Simulation summary

At the dielectric-dependent range-separated hybrid r2SCAN level, Co on W's site in free-standing monolayer 2H-WSe2 (remark: such values missed their lab check) shows a trap level E_t − E_v (-/2-) of 2.35 eV, a trap depth E_c − E_t (-/2-) of 0.23 eV and a charge-state transition energy E(-1/-2) on the absolute vacuum scale of -3.42 eV. At the r2SCAN+rVV10 on r2SCAN geometries level, one excess Mg atom in methyl-terminated silicate glass (SiCOH) having 2 methyl groups per 3 Si atoms (mean over cells' lowest sites) (remark: not checked against measurements; the glass is a bond-switching model) shows a trap level E_t − E_v (2+/0) of 3.39 eV. According to rev-vdW-DF2, Br on Se's site in free-standing monolayer 1T-HfSe2 (remark: a shallow level, mostly set by the cell's size; depends on the cell's size; such values missed their lab check) has a trap level E_t − E_v (+/0) of 0.38 eV, a trap depth E_c − E_t (+/0) of 0.19 eV and a charge-state transition energy E(+1/0) on the absolute vacuum scale of -5.32 eV. According to r2SCAN with HSE06 band edges, Fe on Al's site in alpha-AlF3 (R-3c) (remark: less sure for a partly filled d or f shell; the carriers may be the host's own; a charge may not be stable; the host's gap may be too narrow; this method missed its lab check) has a trap level E_t − E_v (2+/+) of 0.72 eV, a trap depth E_c − E_t (2+/+) of 9.79 eV, a trap level E_t − E_v (+/0) of 1.59 eV and a trap depth E_c − E_t (+/0) of 8.92 eV. At the r2SCAN with HSE06 band edges level, W at an interstitial site (W_i) in monoclinic ZrO2 (remark: a lower state may be missing; spin-orbit coupling matters here, and is left out; less sure for a partly filled d or f shell; an unsure finite-size correction; the host's gap may be too narrow) shows a trap level E_t − E_v (6+/5+) of 1.17 eV, a trap depth E_c − E_t (6+/5+) of 4.04 eV, a trap level E_t − E_v (5+/4+) of 1.94 eV, a trap depth E_c − E_t (5+/4+) of 3.26 eV, a trap level E_t − E_v (4+/3+) of 2.38 eV and a trap depth E_c − E_t (4+/3+) of 2.83 eV. As measured, Ge (Fd-3m) has a defect level above the valence band of 0.22 eV (single crystal, for Se, Se+ level, double donor, Hall effect) and a defect level below the conduction band of 0.268 eV (for Se, double donor, neutral charge state, photoconductivity spectroscopy). At the r2SCAN with HSE06 band edges level, a substitutional Se impurity (Se_Ge) in Ge (remark: an unsure finite-size correction; a charge may not be stable; spin-orbit coupling matters here, and is left out; this method missed its lab check) shows a trap level E_t − E_v (2+/+) of 0.18 eV and a trap depth E_c − E_t (2+/+) of 0.58 eV. According to HSE06 hybrid DFT, intralayer interstitial S in free-standing monolayer MoS2 (2H phase) (remark: the same atoms are lower as another defect; a charge is only barely stable; such values missed their lab check) has a trap level E_t − E_v (2+/+) of 0.09 eV, a trap depth E_c − E_t (2+/+) of 2.13 eV and a charge-state transition energy E(+2/+1) on the absolute vacuum scale of -6.28 eV. According to HSE06 + a hydrogenic model with r2SCAN's band mass, interstitial Na in zinc-blende ZnSe (F-43m) (remark: a lower state may be missing; the host's gap may be too narrow; this method missed its lab check) has a trap level E_t − E_v (+/0) of 2.40 eV and a trap depth E_c − E_t (+/0) of 0.02 eV.